Computed values

compound & symmetry & method & remark & directionally averaged hole effective mass (harmonic mean) [m_0] \\
\hline
SrYAuSe3 & P2_1/m & r2SCAN+D3(BJ) & - & 0.429 \\
Ca2CdO3 & Immm & r2SCAN & doubtful & 1.165 \\